FeNiIr4Ga2 intermetallic (P4/mmm)
functional: r²SCAN
mean Bader charge on iron atoms: 0.90 e
mean Bader charge on nickel atoms: 0.40 e
mean Bader charge on iridium atoms: -0.74 e
mean Bader charge on gallium atoms: 0.84 e

RuCuP (Pmn21)
functional: r²SCAN
mean Bader charge on ruthenium atoms: 0.02 e
mean Bader charge on copper atoms: 0.30 e
mean Bader charge on phosphorus atoms: -0.32 e

B1 C1 Ni1 Sc1 (P4/nmm)
functional: r²SCAN
mean Bader charge on scandium atoms: 1.79 e
mean Bader charge on nickel atoms: -0.13 e
mean Bader charge on boron atoms: 0.57 e
mean Bader charge on carbon atoms: -2.23 e

ScTiCo2 intermetallic (P4/mmm)
functional: r²SCAN
mean Bader charge on scandium atoms: 1.44 e
mean Bader charge on titanium atoms: 1.28 e
mean Bader charge on cobalt atoms: -1.36 e

B2 Mg1 O5 Sr1 (P21/c)
functional: r²SCAN
mean Bader charge on strontium atoms: 1.67 e
mean Bader charge on magnesium atoms: 1.77 e
mean Bader charge on boron atoms: 2.41 e
mean Bader charge on oxygen atoms: -1.65 e

F6 Hg2 Si1 (P-1)
functional: r2SCAN+rVV10
mean Bader charge on mercury atoms: 0.81 e
mean Bader charge on silicon atoms: 3.41 e
mean Bader charge on fluorine atoms: -0.84 e

C18H14O (P-1)
functional: r2SCAN+rVV10
mean Bader charge on carbon atoms: 0.03 e
mean Bader charge on hydrogen atoms: 0.05 e
mean Bader charge on oxygen atoms: -1.21 e

ZrRhPdAl intermetallic (I-4m2)
functional: r²SCAN
mean Bader charge on zirconium atoms: 1.65 e
mean Bader charge on rhodium atoms: -1.55 e
mean Bader charge on palladium atoms: -1.25 e
mean Bader charge on aluminum atoms: 1.15 e

cesium thallium cerium selenide Cs3TlCe2Se6 (C2/m)
functional: r2SCAN+rVV10
mean Bader charge on cesium atoms: 0.77 e
mean Bader charge on thallium atoms: 0.50 e
mean Bader charge on cerium atoms: 1.86 e
mean Bader charge on selenium atoms: -1.09 e

Sr3Sc2Bi4 (C2/m)
functional: r2SCAN+rVV10
mean Bader charge on strontium atoms: 1.40 e
mean Bader charge on scandium atoms: 1.46 e
mean Bader charge on bismuth atoms: -1.78 e

LiMn3Se2S4 (P-3m1)
functional: r2SCAN+rVV10
mean Bader charge on lithium atoms: 0.89 e
mean Bader charge on manganese atoms: 1.27 e
mean Bader charge on selenium atoms: -0.54 e
mean Bader charge on sulfur atoms: -0.91 e

V5O4(BO3)2 (P21212)
functional: r2SCAN+U
mean Bader charge on vanadium atoms: 1.87 e
mean Bader charge on boron atoms: 2.42 e
mean Bader charge on oxygen atoms: -1.42 e